Computed values

With r2SCAN, we obtain for Pt2RhSn2Y3Zn (Amm2) an atomic volume of 21 Å^3/atom.
With r2SCAN+rVV10, we obtain for C12H14CoN4O6 (P-1) an electron effective mass m* of 1.70 m₀.